Calculated properties

Crystal & System & Functional & Remark & Result \\
\hline
polar orthorhombic (Pca21) Hf0.5Zr0.5O2 with Gd on 6.25% of the cation sites, Ga on 6.25% of the cation sites and compensating vacancies on 3.12% of the O sites & stress-free, one quasi-random Hf14Zr14Gd2Ga2O62 cell, uniform polarization reversal with oxygen crossing the cation planes, through Pbcm & r2SCAN+rVV10 & includes an atom's hop to another site; 4f levels left out & volume per cation site (at the transition state) 32.77 Å³; theoretical band gap (at the transition state) 4.1 eV \\
Li-P co-doped wurtzite AlN with 4.17% Li and 4.17% P on the cation sites & stress-free, one quasi-random Al44Li2P2N48 cell & r2SCAN+rVV10 & - & volume per cation site 20.64 Å³; c/a ratio 1.603; mean internal parameter u 0.3817 \\
polar Pca2₁ HfO$_{2}$ containing Ba on 3.12% of cation sites together with compensating O-site vacancies on 1.56% of O sites & (111) film at +2% biaxial strain, one quasi-random Hf31BaO63 cell, uniform polarization reversal with oxygen crossing the cation planes, through Pbcm & r2SCAN+rVV10 & - & volume per cation site (at the transition state) 33.63 Å³; theoretical band gap (at the transition state) 4.1 eV \\
wurtzite Al$_{0.67}$Sc$_{0.33}$N with substitutional Be (2.08% of cations) and substitutional O (2.08% of anions) & stress-free, one quasi-random Al31Sc16BeN47O cell & r2SCAN+rVV10 & - & volume per cation site 22.94 Å³; c/a ratio 1.529; mean internal parameter u 0.3946 \\